ε-AuSn2, Sn_{Au} (q = 0) center, 24-atom cell, Sn-rich / MACE-MPA-0 (machine-learned potential) / formation enthalpy 0.41 eV
W5MoN6 (No. 25), v_{W} (q = 0) center (site 3 of 3), 24-atom cell, from the pure elements / LAK (remark: doubtful: it includes the strain energy of another functional's geometry) / formation enthalpy -2.45 eV
ordered MoSe0.25Te1.75 (No. 156), H_{i} (q = 0) center, 36-atom cell, from the pure elements / rev-vdW-DF2 / formation enthalpy 0.64 eV
ordered Cd0.5Zn0.5Te (No. 1), v_{Zn} (q = 0) center (site 1 of 2), 32-atom cell, from the pure elements / PET-MAD-S 1.6+D3(BJ) (machine-learned potential) / formation enthalpy 2.35 eV
Zr3CN2 (No. 164), B_{i} (q = 0) center, 24-atom cell, from the pure elements / PBE (remark: doubtful: it includes the strain energy of another functional's geometry) / formation enthalpy 3.88 eV
Ga2NAs (No. 160), Cu_{i} (q = 0) center, 28-atom cell, from the pure elements / SevenNet-0 (machine-learned potential) / formation enthalpy 0.26 eV
LiHS (No. 40), H_{i} (q = 0) center, 48-atom cell, from the pure elements / PBEsol / formation enthalpy 1.90 eV
Ga8TeSe7 (P3m1), neutral Se vacancy (site 5 of 7), 48-atom cell, from the pure elements / PBE+D3(BJ) / formation enthalpy 2.95 eV
cubic BaF2, Li_{i} (q = 0) center, 24-atom cell, F-rich / PBEsol / formation enthalpy 1.94 eV
ordered Hf0.75Zr0.25Se1.5Te0.5 (No. 6), v_{Se} (q = 0) center (site 2 of 6), 24-atom cell, from the pure elements / PBE (remark: doubtful: it includes the strain energy of another functional's geometry) / formation enthalpy 3.42 eV
L11 NiCu (R-3m), neutral Ni vacancy, 32-atom cell, Cu-rich / MACE-MPA-0 (machine-learned potential) / formation enthalpy 1.44 eV
K3TaNb2O9 (No. 99), v_{Nb} (q = 0) center (site 1 of 2), 30-atom cell, from the pure elements / MACE-MPA-0+D3(BJ) (machine-learned potential) / formation enthalpy 15.80 eV